formula & space group & functional & E$_{form}$ [eV per atom] \\
\hline
BaAu$_{2}$ & P6/mmm, no. 191 & optB88-vdW & -0.85 \\
TaRhNi & P6$_{3}$/mmc, no. 194 & r²SCAN & -0.43 \\